Computed values

## ZrB2 [P6/mmm], Cd migration by the interstitial mechanism
r²SCAN results
remark: not checked against measurements
energy of the true interstitial above the lowest form, where it takes a host atom's site: 4.73 eV

## NbC [Fm-3m], Na migration by the interstitial mechanism
optB86b-vdW on r²SCAN geometries results
remark: not checked against measurements
energy of the true interstitial above the lowest form, where it takes a host atom's site: 0.66 eV